Computed values

wurtzite GaP by SCAN => hole mass (harmonic mean over directions) 0.273 m_e; vs experimental value: GaP (zincblende, F-43m): hole mass = 0.62 m_e